First-principles data

According to r2SCAN meta-GGA, Ca5Al9 in #166 has a ρ × λ (worst axis) of 55.5 ×10⁻¹⁶ Ω m². According to r2SCAN meta-GGA, TiNb7 in #139 has a lightness (L*) of 77, an a* value of 2, a color parameter b* of -3 and a C* value in CIELAB color space of 3. According to r2SCAN meta-GGA, Hf3ZrN4 in #194 has an interband ε2 at 3 eV of 3.1 and an interband ε2 at 5 eV of 4.1. At the r2SCAN meta-GGA level, Sr2YPd9 in #166 shows a lightness (L*) of 80, an a* value of 0.00, a color parameter b* of 4 and a C* value in CIELAB color space of 4. At the r2SCAN+rVV10 level, NaAsSe3 in #4 shows a valence-band separation Ev1 − Ev2 of 0.00 eV. According to r2SCAN meta-GGA, La4CuZn in #123 has a spontaneous magnetization of 0.13 T and a spin polarization of the density of states at the Fermi level of 1 %. At the r2SCAN meta-GGA level, PdCu2Zn in #123 shows an interband ε2 at 0.5 eV of 27, an interband ε2 at 0.75 eV of 28, an interband ε2 at 1 eV of 33, an interband ε2 at 1.25 eV of 27, an interband ε2 at 1.5 eV of 24 and an interband ε2 at 2 eV of 16. At the r2SCAN meta-GGA level, Ni14ZnGa in #38 shows a N(EF) of 1.03 per eV per atom. According to r2SCAN+rVV10, C5H7N3 in P212121 has an average Bader charge of C of 0.39 e, an average Bader charge of H of 0.28 e and an average Bader charge of N of -1.30 e. At the r2SCAN meta-GGA level, Nb2RhSi2 in #127 shows an interband ε2 at 3 eV of 17 and an interband ε2 at 5 eV of 9.4. At the r2SCAN meta-GGA level, Ni2MnAl in #123 shows an absolute value of eQV_zz/h at the manganese nucleus of 18.1 MHz, a Mn NQR frequency ν_NQR (highest line) of 5.43 MHz, a Vzz(Al) of 0.96 ×10²¹ V/m², an electric field gradient asymmetry η at the aluminum nucleus of 0.00, an absolute value of eQV_zz/h at the aluminum nucleus of 3.40 MHz and an Al NQR frequency ν_NQR (highest line) of 1.02 MHz. According to r2SCAN+rVV10, C15H17NO2 in #4 has a number of 2p electrons per nitrogen atom in filled states of 3.1 and a normalized first moment of the occupied N 2p projected density of states about the VBM of -5.40 eV. At the r2SCAN meta-GGA level, Y4Ni3Ge8 in Pmm2 shows an enthalpy of formation of -0.73 eV per atom. At the r2SCAN meta-GGA level, Au7In3 in #165 shows a number of 5d electrons per gold atom in filled states of 9.7, a mean energy of the filled gold 5d states measured from the Fermi level of -4.86 eV, a number of 5s electrons per indium atom in filled states of 1.4, a mean energy of the filled indium 5s states measured from the Fermi level of -6.04 eV, a number of 5p electrons per indium atom in filled states of 2.3 and a mean energy of the filled indium 5p states measured from the Fermi level of -4.11 eV. According to r2SCAN+rVV10, V2Se9 in #15 has a smallest selenium–selenium separation d_min of 2.29 Å and a shortest V–Se distance of 2.53 Å. At the r2SCAN meta-GGA level, Sc4Cu2AgGa in R-3m shows a ρ × λ (worst axis) of 12.9 ×10⁻¹⁶ Ω m². At the r2SCAN meta-GGA level, SrMgAgGa2 in #44 shows a N(EF) of 0.42 per eV per atom. According to r2SCAN meta-GGA, CrCoNiGa in F-43m has a cell volume per atom of 11.8 Å³/atom. At the r2SCAN meta-GGA level, La4Al3Sn in #25 shows a La 5d contribution to N(EF) in states per eV per La atom of 0.79, a La 4f contribution to N(EF) in states per eV per La atom of 0.057, an Al 3p contribution to N(EF) in states per eV per Al atom of 0.39, a Sn 5s contribution to N(EF) in states per eV per Sn atom of 0.009 and a Sn 5p contribution to N(EF) in states per eV per Sn atom of 0.14. According to r2SCAN meta-GGA, Ba2Mg6ZnIn in #166 has a ratio of absorption cross-section to particle volume for a small sphere suspended in water at wavelengths of 400 to 700 nm of 17 μm²/μm³ and a ratio of absorption cross-section to particle volume for a small sphere suspended in water at wavelengths of 700 to 1350 nm of 4.2 μm²/μm³. According to r2SCAN+rVV10, InSn3Te4 in #123 has a number of 5s electrons per tellurium atom in filled states of 1.8, a mean energy of the filled tellurium 5s states measured from the Fermi level of -11.55 eV, a number of 5p electrons per tellurium atom in filled states of 4.3 and a mean energy of the filled tellurium 5p states measured from the Fermi level of -3.08 eV. According to r2SCAN+U, EuCoTeO6 in P-31c has a hole effective mass in the ab plane of 8.9 m0 and a mh* (∥ c) of 19 m0. At the HSE06 hybrid DFT level, Rb3Mg2MnCl9 in P-3m1 shows a calculated band gap of 5.32 eV. According to r2SCAN+rVV10 shifted to the HSE06 gap, Na3DyCl6 in #14 (remark: 4f levels left out) has a direct-transition absorption onset at α = 1 × 10⁴ cm⁻¹ of 6.87 eV, a calculated absorption onset energy minus bandgap of 0.11 eV, a direct-transition absorption onset at α = 10 × 10⁴ cm⁻¹ of 6.93 eV, a linear absorption coefficient (direct transitions, 589 nm) of 0.00 per μm and a limiting efficiency of a 0.5-micrometre-thick solar cell based on the direct absorption spectrum of 0.0 %.